Computed values

crystal & space group & functional & elastic modulus c44 [GPa] & elastic modulus c55 [GPa] & elastic modulus c66 [GPa] \\
\hline
BaGe6 & Cmcm, no. 63 & r²SCAN & 35.4 & 37.6 & 32.1 \\